Simulation summary

DFT-r2SCAN predicts that TiNbSnN (space group P-6m2) has a resistivity × MFP, worst axis of 26.7 ×10⁻¹⁶ Ω m².
DFT-r2SCAN predicts that Sc2CuGe2 (space group P4/mbm) has an average volume per atom of 17.5 Å³ per atom.